First-principles data

Zn replacing Ti at the (113) twin boundary in C54-phase TiSi2, area per solute 0.72 nm², axis convention a < b < c by PBEsol (remark: not checked against measurements; the fracture surfaces are metastable) -> Rice-Wang change in work of separation per solute atom, solute at its most stable site on either fracture surface (negative if embrittling) -1.04 eV
Cl at the Σ11 (113)[1-10] symmetric tilt grain boundary in bcc W, one solute atom per 1.00 nm² by RPBE (remark: only its sign in r2SCAN was checked against measurements) -> Rice-Wang change in work of separation per solute atom, solute at its most stable site on either fracture surface (negative if embrittling) -4.69 eV
Ga segregant at the Ti-terminated Mo(110)/TiN(111) coincidence interface, 1 solute per 0.98 nm², 14:13 surface unit cell match, twist angle 0.8°, TiN strain 0.2% and -2.7% by PBEsol (remark: the same calculation in r2SCAN missed its lab check; an idealized interface, with no sites tried inside the TiN) -> Rice-Wang ΔW_sep per solute, solute retained on the cleaved Mo surface (< 0 embrittling) -0.80 eV
Nb at the Σ11 (113)[1-10] symmetric tilt grain boundary in fcc Ir, one solute atom per 0.86 nm² by PBEsol (remark: only its sign in r2SCAN was checked against measurements) -> Rice-Wang change in work of separation per solute atom, solute at its most stable site on either fracture surface (negative if embrittling) 0.08 eV
Al3Sc (L12, Cu3Au structure type), Σ5 (310)[001] symmetric tilt GB, Ta on Al site, one impurity atom per 1.06 nm² by RPBE (remark: not checked against measurements) -> Rice-Wang change in work of separation per solute atom, solute at its most stable site on either fracture surface (negative if embrittling) 0.87 eV
interfacial Ru in the Rh(111)/Si3N4(0001) coincidence interface (beta polymorph of Si3N4), 1 solute per 1.56 nm², 25:3 surface unit cell match, twist angle 30°, Si3N4 strain 2% and 2% by r²SCAN (remark: this method missed its lab check; an idealized interface, with no sites tried inside the Si3N4; the host has moments that may be an artifact; the fracture surfaces are metastable; includes a transfer of charge that parted faces wouldn't have) -> Δ(2γ_int) per solute atom in the Rice-Wang model, solute on the Si3N4 fracture surface (negative = embrittling) 1.44 eV, change in ideal work of separation per unit area on solute segregation, solute remaining on the Si3N4 surface 0.15 J m⁻²
Rh at the (10-12)[1-210] symmetric tilt grain boundary in hcp Ru, one solute atom per 0.69 nm² by r²SCAN (remark: only its sign was checked against measurements) -> Rice-Wang ΔW_sep per solute, no solute migration to a better surface site after cleavage (< 0 embrittling) -0.07 eV, ΔW_sep (solute at its as-cleaved surface site) -0.02 J m⁻²
phosphorus on Si sites in the tetragonal MoSi2(110) / N-terminated TiN(111) coincidence interface, 1 solute per 0.71 nm², 4:9 surface unit cell match, twist angle 0.1°, TiN strain 0.9% and 0.6% by PBEsol (remark: the same calculation in r2SCAN missed its lab check; an idealized interface, with no sites tried inside the TiN; the fracture surfaces are metastable) -> Δ(2γ_int) per solute atom in the Rice-Wang model, solute on the MoSi2 fracture surface (negative = embrittling) -0.90 eV
interstitial B at the Σ9 (221)[1-10] symmetric tilt grain boundary in fluorite CoSi2, one impurity atom per 1.27 nm² by r²SCAN (remark: not checked against measurements; it's nearly two separate defects in one place; on the faces it's nearly two separate defects) -> Rice-Wang change in work of separation per solute atom, solute at its most stable site on either fracture surface (negative if embrittling) -0.95 eV, segregation-induced change in ideal work of fracture per unit area, solute at its most stable site on either fracture surface -0.12 J m⁻², free-surface segregation energy from its most stable form, which pushes one Co off its site into an interstice, in bulk CoSi2 (negative if bound) (solute at its most stable site on either fracture surface) -0.97 eV
Ti replacing Cu at the coincident-site interface formed by Al-terminated θ-CuAl2(001) and O-terminated α-quartz SiO2(0001), 1 solute per 1.08 nm², 3:5 surface unit cell match, twist angle 15°, SiO2 strain 3.5% and -0.4% by r²SCAN (remark: this method missed its lab check; an idealized interface, with no sites tried inside the SiO2; the partner has distorted; may depend strongly on the coverage; the conductor would break within itself first; the fracture surfaces are metastable; the bare oxygen-rich face may have a lower form) -> Δ(2γ_int) per solute atom in the Rice-Wang model, solute on the CuAl2 fracture surface (negative = embrittling) 0.47 eV, change in ideal work of separation per unit area on solute segregation, solute remaining on the CuAl2 surface 0.07 J m⁻²
Pt at the Σ13 (431)[-111] symmetric tilt grain boundary in bcc Mo, one impurity atom per 1.01 nm² by RPBE (remark: only its sign in r2SCAN was checked against measurements) -> Rice-Wang change in work of separation per solute atom, solute at its most stable site on either fracture surface (negative if embrittling) -0.62 eV
Ru at the coherent interface of Ir(111) with Ru(0001), one solute atom per 0.77 nm², with Ru strained 0.5% and 0.5% to fit a 1:1 surface-cell match at 0° rotation by r²SCAN (remark: this method missed its lab check; an idealized interface, with no sites tried inside the Ru; the conductor would break within itself first) -> Rice-Wang ΔW_sep per solute, solute retained on the cleaved Ru surface (< 0 embrittling) 1.43 eV, change in ideal work of separation per area, solute remaining on the Ru surface 0.30 J m⁻²
Ru at the coincidence interface of Mo(110) with Ti(0001), one solute atom per 1.05 nm², matched at 15:14 surface cells, rotated by 0.4°, Ti strained by 1.4% and -0.6% by r²SCAN (remark: this method missed its lab check; an idealized interface, with no sites tried inside the Ti; the partner has distorted; may depend strongly on the coverage; a lower, rearranged form isn't counted; the host has moments that may be an artifact) -> Rice-Wang ΔW_sep per solute, solute retained on the cleaved Ti surface (< 0 embrittling) 1.77 eV, change in ideal work of separation per area, solute remaining on the Ti surface 0.27 J m⁻²
S on Co sites at the coincidence-matched bcc Ta(110)/B20 CoSi(001) interface, one solute atom per 1.15 nm², with Ta strained 2.7% and -3.2% to fit a 6:15 surface-cell match at 1° rotation by RPBE (remark: the same calculation in r2SCAN missed its lab check; an idealized interface, with no sites tried inside the Ta; a lower, rearranged form isn't counted; the interface was relaxed in a higher electronic state; a lower, rearranged form on a fracture surface isn't counted; the host has moments that may be an artifact; the conductor would break within itself first) -> Rice-Wang ΔW_sep per solute, solute retained on the cleaved Ta surface (< 0 embrittling) -3.23 eV
chlorine substituting for aluminum at the coincidence interface of Al3Sc(111) with N-terminated wurtzite-type AlN(000-1), 1 solute per 1.16 nm², 4:13 surface unit cell match, twist angle 13.9°, AlN strain 3.2% and 3.2% by PBEsol (remark: the same calculation in r2SCAN missed its lab check; an idealized interface, with no sites tried inside the AlN; the conductor would break within itself first; the fracture surfaces are metastable) -> Δ(2γ_int) per solute atom in the Rice-Wang model, solute on the Al3Sc fracture surface (negative = embrittling) -2.07 eV
Cu at the Rh(111)/TaN(0001) coincidence interface with N-terminated WC-type TaN, 1 solute per 1.00 nm², 16:13 surface unit cell match, twist angle 13.9°, TaN strain 1.5% and 1.5% by r²SCAN (remark: this method missed its lab check; an idealized interface, with no sites tried inside the TaN; the host has moments that may be an artifact; the fracture surfaces are metastable) -> Rice-Wang ΔW_sep per solute, solute retained on the cleaved Rh surface (< 0 embrittling) 0.17 eV, change in ideal work of separation per area, solute remaining on the Rh surface 0.03 J m⁻²
interfacial Ru at coincident Rh(111)/w-AlN(000-1) (N-terminated), 1 solute per 0.75 nm², 4:3 surface unit cell match, twist angle 30°, AlN strain -0.1% and -0.1% by r²SCAN (remark: this method missed its lab check; an idealized interface, with no sites tried inside the AlN) -> Rice-Wang ΔW_sep per solute, solute retained on the cleaved Rh surface (< 0 embrittling) -0.01 eV, change in ideal work of separation per area, solute remaining on the Rh surface 0.00 J m⁻²
Co at the coincidence interface of Mo(110) with Ru(0001), one solute atom per 1.05 nm², matched at 15:16 surface cells, rotated by 24.7°, Ru strained by 3% and 0.9% by r²SCAN (remark: this method missed its lab check; an idealized interface, with no sites tried inside the Ru) -> Rice-Wang ΔW_sep per solute, solute retained on the cleaved Ru surface (< 0 embrittling) 0.54 eV, change in ideal work of separation per area, solute remaining on the Ru surface 0.08 J m⁻²
H in an interstitial site at the commensurate IrAl(110)/low-quartz SiO2(0001) interface with O termination on the SiO2 side, 1 solute per 1.27 nm², 10:6 surface unit cell match, twist angle 0°, SiO2 strain 1.4% and -0.6% by PBEsol (remark: the same calculation in r2SCAN missed its lab check; an idealized interface, with no sites tried inside the SiO2; the partner has distorted; the fracture surfaces are metastable; the conductor would break within itself first; the bare oxygen-rich face may have a lower form) -> Δ(2γ_int) per solute atom in the Rice-Wang model, solute on the IrAl fracture surface (negative = embrittling) 0.14 eV
cobalt on Si sites in the tetragonal WSi2(110) / Ti-terminated TiN(111) coincidence interface, 1 solute per 0.71 nm², 4:9 surface unit cell match, twist angle 0.2°, TiN strain 1.2% and 0.4% by PBEsol (remark: the same calculation in r2SCAN missed its lab check; an idealized interface, with no sites tried inside the TiN; the conductor would break within itself first) -> Δ(2γ_int) per solute atom in the Rice-Wang model, solute on the TiN fracture surface (negative = embrittling) 1.36 eV
O interstitial at the (110) twin boundary in MnP-type NiSi, one impurity atom per 0.68 nm² by PBEsol (remark: not checked against measurements; may depend strongly on the coverage; the fracture surfaces are metastable) -> Rice-Wang change in work of separation per solute atom, solute at its most stable site on either fracture surface (negative if embrittling) -3.41 eV
Cr segregant at the N-terminated Cu(111)/TiN(111) coincidence interface, 1 solute per 0.66 nm², 4:3 surface unit cell match, twist angle 30°, TiN strain -2.4% and -2.4% by PBEsol (remark: the same calculation in r2SCAN missed its lab check; an idealized interface, with no sites tried inside the TiN; the two sides sheared, so it depends on the coverage) -> Rice-Wang ΔW_sep per solute, solute retained on the cleaved Cu surface (< 0 embrittling) 1.51 eV
Si at the Ir(111)/TaN(0001) coincidence interface with N-terminated WC-type TaN, 1 solute per 1.02 nm², 16:13 surface unit cell match, twist angle 13.9°, TaN strain 2.7% and 2.7% by r²SCAN (remark: this method missed its lab check; an idealized interface, with no sites tried inside the TaN; the fracture surfaces are metastable) -> Rice-Wang ΔW_sep per solute, solute retained on the cleaved Ir surface (< 0 embrittling) 0.12 eV, change in ideal work of separation per area, solute remaining on the Ir surface 0.02 J m⁻²
Pd at the Cu(111)/Ta-terminated rock-salt TaN(111) coincidence interface, 1 solute per 0.72 nm², 13:9 surface unit cell match, twist angle 13.9°, TaN strain -2.3% and -2.3% by r²SCAN (remark: this method missed its lab check; an idealized interface, with no sites tried inside the TaN; the partner has distorted; the conductor would break within itself first) -> Rice-Wang ΔW_sep per solute, solute retained on the cleaved Cu surface (< 0 embrittling) -0.11 eV, change in ideal work of separation per area, solute remaining on the Cu surface -0.02 J m⁻²